Li2CdZnSb2 [R3m] | DFT-LDA | shear modulus (Hill average) 26.95 GPa | Young's modulus (Hill average) 68.49 GPa | elastic constant C11 90.18 GPa | elastic constant C12 30.95 GPa | elastic constant C13 27.48 GPa
Co7Cu [Fm-3m] | PET-OMat-S (machine-learned potential) | shear modulus (Hill average) 90.78 GPa | Young's modulus (Hill average) 234.2 GPa | elastic constant C11 252.6 GPa | elastic constant C12 152.8 GPa | elastic constant C44 135.4 GPa | Poisson's ratio (Hill average) 0.290
Fr₂CuF₅ [P4/mmm] | DFT (PBEsol) (remark: doubtful) | shear modulus (Hill average) 10.66 GPa | Young's modulus (Hill average) 27.85 GPa | elastic constant C11 40.10 GPa | elastic constant C12 6.85 GPa | elastic constant C13 21.59 GPa | elastic constant C33 40.28 GPa
Cu₂TeI₆ [R3̄] | rVV10 | shear modulus (Hill average) 8.39 GPa | Young's modulus (Hill average) 22.01 GPa | elastic constant C11 41.64 GPa | elastic constant C12 17.38 GPa | elastic constant C13 10.59 GPa | elastic constant C33 24.26 GPa
PbSn₄Te₅ [C2/m] | PET-MAD-S 1.6 (machine-learned potential) | shear modulus (Hill average) 20.58 GPa | Young's modulus (Hill average) 52.32 GPa | Poisson's ratio (Hill average) 0.271 | longitudinal speed of sound in a polycrystal 3.147 km/s | transverse speed of sound in a polycrystal 1.763 km/s | elastic Debye temperature 181.9 K
Zr₄NiRu [I422] | MACE-MPA-0 (machine-learned potential) | shear modulus (Hill average) 31.11 GPa | Young's modulus (Hill average) 86.08 GPa | elastic constant C11 171.8 GPa | elastic constant C12 122.7 GPa | elastic constant C13 90.32 GPa | elastic constant C33 163.7 GPa
LiIrTe₂ [P3̄m1] | SevenNet-l3i5 (machine-learned potential) | shear modulus (Hill average) 21.35 GPa | Young's modulus (Hill average) 54.21 GPa | elastic constant C11 102.2 GPa | elastic constant C12 47.79 GPa | elastic constant C13 31.39 GPa | elastic constant C33 28.23 GPa
AlIn3O6 [R3] | DFT (PBEsol) | shear modulus (Hill average) 76.80 GPa | Young's modulus (Hill average) 201.4 GPa | elastic constant C11 319.2 GPa | elastic constant C12 155.5 GPa | elastic constant C13 110.6 GPa
Ti₂ZnGa [P4/mmm] | SevenNet-0 (machine-learned potential) | shear modulus (Hill average) 33.01 GPa | Young's modulus (Hill average) 91.12 GPa | elastic constant C11 142.3 GPa | elastic constant C12 114.2 GPa | elastic constant C13 111.7 GPa | elastic constant C33 193.0 GPa
RbNa₂P [Fm3̄m] | MACE-MPA-0+D3(BJ) (machine-learned potential) | shear modulus (Hill average) 16.89 GPa | Young's modulus (Hill average) 43.11 GPa | elastic constant C11 55.92 GPa | elastic constant C12 20.25 GPa | elastic constant C44 16.28 GPa | Poisson's ratio (Hill average) 0.277
ordered Ga₀.₆Al₀.₄P₀.₄Sb₀.₆ [R3m] | SevenNet-0 (machine-learned potential) | shear modulus (Hill average) 19.24 GPa | Young's modulus (Hill average) 51.49 GPa | elastic constant C11 83.21 GPa | elastic constant C12 39.95 GPa | elastic constant C13 34.43 GPa | elastic constant C33 93.53 GPa
Rb₂H₂S [I4/mmm] | DFT (PBEsol) | shear modulus (Hill average) 8.09 GPa | Young's modulus (Hill average) 21.17 GPa | elastic constant C11 34.44 GPa | elastic constant C12 13.70 GPa | elastic constant C13 9.70 GPa